| Crystal | Symmetry | Method | Result |
|---|---|---|---|
| CaScO<sub>2</sub>Cl (001) | #12 | r2SCAN meta-GGA | ionization energy 6.76 eV |
| Cd<sub>3</sub>Se<sub>2</sub>S | #9 | HSE06 hybrid DFT | theoretical band gap 1.69 eV |